DFT results

CuAl2 (I4/mcm, No. 140), vacancy-assisted Co migration, starting from Co on Al's site and a vacancy of Al, whose lowest pair has Co moved to Cu's site; PBEsol on r2SCAN geometries (remark: the same calculation in r2SCAN missed its lab check); activation energy of diffusion at a fixed vacancy concentration: 0.72 eV
Li/V co-substituted wurtzite AlN with cation-site fractions of 8.33% Li and 8.33% V, stress-free, one quasi-random Al40Li4V4N48 cell, uniform polarization reversal through the layered hexagonal structure; r²SCAN (remark: not checked against measurements; a structure has almost no gap, so the k-mesh may be too coarse); ferroelectric switching barrier: 92.4 meV per formula unit; end-point energy difference of the switching path (final minus initial) at fixed dopant arrangement: -7.1 meV per formula unit
amorphous In-Ga oxide (In:Ga = 1:2), In atom (bonded to 6 O at 2.05 to 2.40 Å), defect-free, quenched sample 8; r²SCAN (remark: such values missed their lab check, which had only other elements; a learned potential made the glass); ¹¹⁵In quadrupolar coupling constant C_Q: -295 MHz; ηQ: 0.73
rocksalt MgO with 2 Nb_Mg and 6 Li_Mg per 16 f.u., lowest arrangement found, stress-free, space group Fmmm, pseudocubic axes a ≤ b ≤ c; r2SCAN+rVV10 (remark: this method missed its lab check); wavenumber of the soft transverse optical phonon polarised along a: 185 cm-1; polar soft-mode frequency ωSM along b: 204 cm-1; frequency of the soft mode polarized along c: 204 cm-1; fractional soft-mode contribution to ε_ion along a: 0.17; Δε_soft/ε_ion along b: 0.14; soft-mode share of the c-axis lattice permittivity: 0.14
a regular Hf-O bond near the interface of amorphous HfO2 on monolayer WS2, 2.2 Å into the amorphous HfO2 from interface 1, total charge 0, reaction: Hf-O + HF → Hf-F + H-O; RPBE (remark: one path at one site in one model; not checked against measurements); final-state energy on the reaction path, measured from the unreacted neutral site and isolated HF: -0.19 eV
ZrO2 (polar orthorhombic Pca2₁) doped with Zn on 3.12% of the cation sublattice and charge-balanced by vacancies on 1.56% of O sites, (001) film at +2% biaxial strain, one quasi-random Zr31ZnO63 cell; HSE06 on r2SCAN+rVV10 geometries (remark: not checked against measurements); calculated bandgap (counting any defect levels): 5.00 eV
monoclinic Ga2O3, Mo-for-Ga substitution, charge 0, spin 3/2, on the Ga site with 6 O at a mean 2.00 Å, about Cs symmetry, nucleus: Mo with 6 O at 2.06 to 2.13 Å, part of the defect and with the most spin; HSE06 (remark: transition-metal guests' couplings missed their lab check; the orbital term is left out, and may be large); ⁹⁵Mo Fermi contact coupling: 88.4 MHz; molybdenum-95 axial hyperfine coupling b (A∥ = a + 2b): 1.15 MHz
amorphous Ga-Zn-O with Ga:Zn = 2:1, O atom (bonded to 2 Ga and 1 Zn; 3.58 Å from the defect) at an O vacancy (charge +2; the missing O was bonded to 2 Ga and 1 Zn; nearest metals Zn at 2.6 Å, Zn at 3.0 Å, Ga at 3.1 Å, Ga at 3.2 Å and Ga at 3.6 Å); r²SCAN (remark: not checked against measurements; a learned potential made the glass; without the cell's charged background, about 0.2 eV higher per unit of positive charge; with the core hole its sign may differ); initial-state O 1s core-level shift (CLS) from the mean O binding energy in the defect-free film: 0.49 eV; change in the atom's initial-state O 1s binding energy on introducing the defect: 0.25 eV